First-principles data

| compound | space group | system | lab value | functional | remark | result |
|---|---|---|---|---|---|---|
| CuAu-ordered AlGaN2 | - | - | - | r2SCAN meta-GGA | doubtful: it includes the strain energy of another functional's geometry | relative energy vs. the Cm polymorph 10.64 meV atom⁻¹ |
| Al2O5Si | Cmcm | - | - | SevenNet-l3i5 (machine-learned potential) | - | relative energy vs. the Pnma polymorph 103.6 meV atom⁻¹ |
| alpha-MnO4S | - | ferromagnetic | - | DFT (PBE) | - | theoretical band gap 1.67 eV |
| BiISb | Cm | - | - | PBE+D3(BJ) | - | formation energy from the elements -0.25 eV per atom |
| MgSiO3 | C2/m | +1.5% biaxial strain in the (001) plane | - | DFT (PBE) | - | electron effective mass m* 0.43 m_e |
| Pt2Si2Y | P4/nmm | - | - | MACE-MPA-0 (machine-learned potential) | - | atomic volume 17.4 A^3/atom |
| InGaN2 | Cm | -0.8% uniaxial strain along [100] | - | GFN1-xTB (tight binding) | - | atomic volume 14.9 A^3/atom |
| C3Tl4 | R-3m | - | - | SCAN | - | average DOS within approximately ±0.2 eV of the Fermi level 0.161 states/eV per atom |
| TaW4 | C2/m | -1.2% biaxial strain in the (001) plane | - | DFT (PBEsol) | - | lattice parameter a 12.93 Å; unit-cell edge length b 4.432 Å; c lattice constant 2.784 Å; density 19.27 g/cm3; mean NN distance 2.699 Å; shortest Ta nearest-neighbour distance 2.731 Å |
| Hg4SSe3 | Pm | - | - | DFT (PBE) | - | B_0 44 GPa |
| rock-salt GaP | Fm-3m | - | GaP (zincblende, F-43m): bulk modulus = 88.7 GPa | RPBE+D3 | - | B_0 92 GPa |
| WO3 | Pm-3m | -3% uniaxial strain along [001] | - | vdW-DF-cx | doubtful | harmonic average of the effective mass of holes over crystal directions 1.652 m_e |